SevenNet-0 (machine-learned potential) run on Ba2Cu2Cr2Te5S (Pm) (remark: doubtful: the cell and its end members may not have kept one structure) finished: enthalpy of mixing ΔH_mix from the P21/m end members BaCuCrTe₃ and BaCuCrS₃ = 20.85 meV atom⁻¹